Computed values

Crystal  System  Functional  Remark  Result
InGaZnO4 (R3m) with La on 25% of the Zn sites (3.1×10²¹ cm⁻³)  crystal with Ga and Zn in separate layers, periodic array of neutral dopants, at the undoped r2SCAN lattice, no spin-orbit coupling  HSE06 on r2SCAN geometries  not checked against measurements  ΔE_CBM (doped minus undoped, host cores aligned) -0.234 eV; unfolded weight at the conduction band edge E_c 88 %; atom-projected weight of La at the conduction band edge E_C 2.3 %
4H-SiC (P63mc) at a substitutional B doping level of 3.8×10²⁰/cm³ (0.781% of C lattice sites)  periodic array of neutral dopants, site beside 4 Si (quasi-cubic), at the undoped r2SCAN lattice, site symmetry 3m, no spin-orbit coupling  DFT-r2SCAN  not checked against measurements; another form is close in energy, and other methods may prefer it; its carriers are neither clearly free nor bound  ΔE_CBM (doped minus undoped, host cores aligned) 0.022 eV; unfolded weight at the conduction band edge E_c 99 %; atom-projected weight of B at the conduction band edge E_C 0.3 %; CB edge exchange splitting (minority spin minus majority spin) 0.002 eV
InGaZnO4:Si (R3m, 25% substitution on the Zn site, [Si] = 3.1×10²¹ cm⁻³)  crystal with Ga and Zn in separate layers, periodic array of neutral dopants, at the undoped r2SCAN lattice, no spin-orbit coupling  HSE06 on r2SCAN geometries  not checked against measurements  ΔE_CBM (doped minus undoped, host cores aligned) -0.682 eV; unfolded weight at the conduction band edge E_c 95 %; atom-projected weight of Si at the conduction band edge E_C 1.6 %
germanium-doped 3C-SiC (F-43m) with [Ge_C] = 7.6×10²⁰ cm⁻³ (1.56% of that sublattice)  periodic array of neutral dopants, at the undoped r2SCAN lattice, no spin-orbit coupling  DFT-r2SCAN  not checked against measurements  ΔE_CBM (doped minus undoped, host cores aligned) -0.014 eV; unfolded weight at the conduction band edge E_c 99 %; atom-projected weight of Ge at the conduction band edge E_C 1.3 %
2H-phase WSe2 (P63/mmc) with 6.25% substitution of N for Se (dopant density 2.0×10²¹ cm⁻³)  bulk layered crystal, periodic array of neutral dopants, at the undoped r2SCAN+rVV10 lattice, no spin-orbit coupling  HSE06 on r2SCAN+rVV10 geometries  not checked against measurements; its carriers are neither clearly free nor bound  ΔE_CBM (doped minus undoped, host cores aligned) 0.177 eV; unfolded weight at the conduction band edge E_c 84 %; atom-projected weight of N at the conduction band edge E_C 0.6 %
indium-doped 4H-SiC (P6_3mc) containing 1.3×10²¹ cm⁻³ of substitutional In_Si (2.78% of that sublattice)  periodic array of neutral dopants, site beside 4 C (hexagonal), at the undoped r2SCAN lattice, site symmetry 3m, no spin-orbit coupling  TASK on r2SCAN geometries  not checked against measurements; another form is close in energy, and other methods may prefer it; its carriers are neither clearly free nor bound  ΔE_CBM (doped minus undoped, host cores aligned) 0.089 eV; unfolded weight at the conduction band edge E_c 97 %; atom-projected weight of In at the conduction band edge E_C 1.6 %; CB edge exchange splitting (minority spin minus majority spin) 0.008 eV
2H-WSe2:N (P63/mmc, [N] = 5.0×10²⁰ cm⁻³, 1.56% of Se sites)  bulk layered crystal, periodic array of neutral dopants, at the undoped r2SCAN+rVV10 lattice, no spin-orbit coupling  r2SCAN on r2SCAN+rVV10 geometries  not checked against measurements; its carriers are neither clearly free nor bound  ΔE_CBM (doped minus undoped, host cores aligned) 0.055 eV; unfolded weight at the conduction band edge E_c 94 %; atom-projected weight of N at the conduction band edge E_C 0.3 %; CB edge exchange splitting (minority spin minus majority spin) 0.012 eV
cubic SiC (3C, F-43m) with 3.7% of the carbon atoms replaced by aluminum (1.8×10²¹ cm⁻³)  periodic array of neutral dopants, at the undoped r2SCAN lattice, no spin-orbit coupling  LAK on r2SCAN geometries  not checked against measurements  ΔE_CBM (doped minus undoped, host cores aligned) 0.002 eV; unfolded weight at the conduction band edge E_c 93 %; atom-projected weight of Al at the conduction band edge E_C 4.2 %; CB edge exchange splitting (minority spin minus majority spin) 0.031 eV